Computed values

Ni2Pt5Ge (space group Pbam)
functional: r²SCAN
mean Bader basin volume (Ni): 9.9 Å³
mean Bader basin volume (Pt): 16.6 Å³
mean Bader basin volume (Ge): 11.0 Å³

LaNiAl3 (space group Pnma)
functional: r²SCAN
mean Bader basin volume (La): 23.2 Å³
mean Bader basin volume (Ni): 26.7 Å³
mean Bader basin volume (Al): 14.6 Å³

C₁₈H₂₄CuN₆O₁₀ (space group P1̄)
functional: r2SCAN+rVV10
mean Bader basin volume (N): 12.1 Å³
mean Bader basin volume (H): 3.6 Å³
mean Bader basin volume (Cu): 9.4 Å³
mean Bader basin volume (C): 8.9 Å³
mean Bader basin volume (O): 17.1 Å³

Bi2 Eu1 S4 (space group Pnma)
functional: r²SCAN
mean Bader basin volume (Eu): 20.0 Å³
mean Bader basin volume (Bi): 22.1 Å³
mean Bader basin volume (S): 27.3 Å³

As1 Ba1 Pd3 (space group P4/nmm)
functional: r²SCAN
mean Bader basin volume (Ba): 23.9 Å³
mean Bader basin volume (Pd): 20.4 Å³
mean Bader basin volume (As): 18.7 Å³

Y2ScCu4Si4 (space group Immm)
functional: r²SCAN
mean Bader basin volume (Y): 14.2 Å³
mean Bader basin volume (Sc): 11.8 Å³
mean Bader basin volume (Cu): 14.2 Å³
mean Bader basin volume (Si): 20.2 Å³

C₈H₃₀N₄O₂₄Sc₂ (space group P1̄)
functional: r2SCAN+rVV10
mean Bader basin volume (N): 5.7 Å³
mean Bader basin volume (H): 4.2 Å³
mean Bader basin volume (Sc): 8.3 Å³
mean Bader basin volume (C): 7.5 Å³
mean Bader basin volume (O): 15.7 Å³

Au2 Co1 La4 (space group C2/m)
functional: r²SCAN
mean Bader basin volume (La): 27.0 Å³
mean Bader basin volume (Co): 24.8 Å³
mean Bader basin volume (Au): 34.6 Å³